{"compound": "the aqueous cleavage of the Si-N bond of Si(NH2)2(OH)-NHSiH3 (a cluster model of silicon nitride) by water", "system": "4 further explicit waters, in pure water, associative path", "method": "PBE0-D3(BJ)/SMD//B3LYP-D4", "remark": "this method missed its lab check", "G(INT3, adduct) − G(separated reactants) at 25 °C [kJ/mol]": 25.2, "ΔG(separated reactants → adduct Int4) at 25 °C [kJ/mol]": 13.4, "Gibbs energy change from the separated reactants to the fifth transition state (Si–N bond rupture) at 25 °C [kJ/mol]": 21.4, "Gibbs free energy change from the separated reactants to the product complex at 25 °C [kJ/mol]": -43.8}
{"compound": "Ge dangling-bond defect (three Si nearest neighbors) near the interface of SiO₂ with (001)-oriented relaxed Si₀.₇₅Ge₀.₂₅", "system": "0.5 Å into the Si0.75Ge0.25 from interface 2, total charge +1, reaction: Ge-H + H in a bond of the channel → bare Ge + H2", "method": "HISS + transition-state theory with a kT/h prefactor", "remark": "one path at one site in one model; may include a change elsewhere in the stack; the same calculation in HSE06 missed its lab check", "log10(k_reverse [s⁻¹]) at 125 °C, incl. ZPE": 3.8, "log10(k_reverse [s⁻¹]) at 400 °C, incl. ZPE": 7.7}
{"compound": "ZrO₂, tetragonal, S.G. P42/nmc, cation sites 6.25% Sc and 3.12% W", "system": "stress-free, Zr₂₉Sc₂WO₆₄ SQS supercell, one configuration", "method": "r2SCAN+rVV10", "remark": "the cell is held, and may deform if free", "mean Born charge of scandium [e]": 4.07, "mean Born charge of zirconium [e]": 5.45, "mean Born charge of tungsten [e]": 6.24, "mean Born charge of oxygen [e]": -2.70}
{"compound": "shorted FeCAP made of (001)-oriented Pca21 HfO₂ and (111)-oriented, titanium-terminated TiN electrodes", "system": "8 cation planes thick, rock-salt TiN strained to fit the film, abrupt single-domain model, polarization counted from cubic fluorite, with 1 O added for each outermost cation at its top interface, polarized away from the top interface, planes counted from the interface that the polarization points away from", "method": "r2SCAN+rVV10", "remark": "not checked against measurements", "out-of-plane polar displacement of cations relative to anions in cation layer 1 [angstrom]": 0.30, "out-of-plane polar displacement of cations relative to anions in cation layer 2 [angstrom]": 0.26, "out-of-plane polar displacement of cations relative to anions in cation layer 3 [angstrom]": 0.27, "out-of-plane polar displacement of cations relative to anions in cation layer 4 [angstrom]": 0.28, "out-of-plane polar displacement of cations relative to anions in cation layer 5 [angstrom]": 0.28, "out-of-plane polar displacement of cations relative to anions in cation layer 6 [angstrom]": 0.28}